DFT results

| Compound | Space group | Case | Theory | Remark | Result |
|---|---|---|---|---|---|
| Hg2Zn3Te5 | Cm | (010) surface, 6.6 Å film | SevenNet-l3i5 (machine-learned potential) | - | surface energy 0.17 J/m² |
| Ir₂TaTi | P4/mmm | Nb_{Ta} defect, 1/8 substitution | HSE06 | - | substitution energy 0.04 eV |
| SrRu2GeP | I4mm | Ca substituting for Sr, 20% Ca | LDA | - | density of states within about 0.4 eV of the Fermi level 0.459 states/eV per atom |
| Y3ScIn4 | P4/mmm | (110) surface, 5.1 Å film | AM05 | - | work function 2.97 eV |
| (010) SnRbCl₃ surface | Amm2 | 7.6-Å-thick slab | PET-OMat-S (machine-learned potential) | doubtful: the cells may differ in a second way, such as a distortion that only some of them made, so their differences needn't come from the stated change | surface energy 0.01 J/m² |
| ZnCu₄Zr | F4̄3m | neutral V_{Zr} defect, supercell of 24 atoms | r²SCAN | - | density of states within about 0.4 eV of the Fermi level 0.467 states/eV per atom |
| Pt₂CoSc | P4/mmm | - | MACE-MPA-0 (machine-learned potential) | - | shear modulus (Hill average) 84.29 GPa; Young's modulus (Hill average) 220.0 GPa; elastic constant C11 264.7 GPa; elastic constant C12 150.5 GPa; elastic constant C13 149.9 GPa; elastic constant C33 262.7 GPa |
| Ti4C3O | Cmmm | neutral C vacancy (site 2 of 2), 32-atom cell | r2SCAN+D3(BJ)-ATM | - | density of states within about 0.4 eV of the Fermi level 0.323 states/eV per atom |
| (101̄0) Ba₃Se₂Po surface | P3̄m1 | 12.3-Å-thick slab | GGA-PBEsol | - | surface energy 0.80 J/m² |
| AlTi₃N | Cmcm | - | r2SCAN+D3(BJ) | - | density of states within about 0.4 eV of the Fermi level 0.586 states/eV per atom |
| Ga₂In₅P₅As₂ | Cm | neutral Ga_{In} defect (site 3 of 5), supercell of 42 atoms | GGA-PBEsol | doubtful: it relaxed to a cell whose proportions differ from the given one's by over 8% | theoretical gap between filled and empty levels 0.107 eV |
| Co₆BGe₂ | P6̄2m | - | SevenNet-0 (machine-learned potential) | - | formation energy -0.23 eV per atom |
| (112̄0) In₂PdIrMg₄ surface | P6̄m2 | 11.5-Å-thick slab | LDA | - | work function 4.05 eV |
| (010) IrBa₂O₃ surface | Immm | 8.0-Å-thick slab | GGA-PBEsol | - | work function 2.30 eV |
| AuCu5 | - | (10-10) film, about 12 Å thick ({11-20} on the underlying hexagonal axes), with Ag for the outermost Cu | SOGGA | - | work function 4.23 eV |
| ZnCu₂SiS₂Te₂ | Fmm2 | Cl_{S} defect, 1/8 substitution | r2SCAN+D4 | - | net spin moment of the cell 1 μB; largest spin moment on one atom 0.217 μB |